| formula | symmetry | theory | electronic dielectric constant | lowest zone-centre optical mode frequency [1/cm] | highest zone-centre phonon wavenumber with the longitudinal-optical (LO) correction [1/cm] |
|---|---|---|---|---|---|
| CaIn₂O₄ | P2₁/c, monoclinic | r2SCANh | 3.92 | 57 | 710 |
| RaLu₂O₄ | Cmcm, orthorhombic | PBE0 | 3.89 | 46 | 596 |